We ran PBEsol on HSE06 geometries on C on O's site next to Hf on Zr's site in monoclinic ZrO2 in P21/c (charge +3, spin 1/2, on the O site with 3 Zr at a mean 2.09 Å, about C1 symmetry, nucleus: Zr with 6 O at 2.06 to 2.21 Å and 1 C at 2.33 Å, 2.33 Å from the atom with the most spin) (remark: the isotropic part is numerically unsure by about 3 MHz; the isotropic part lacks core polarization) and found that its isotropic component of the ⁹¹Zr hyperfine tensor is 4.87 MHz.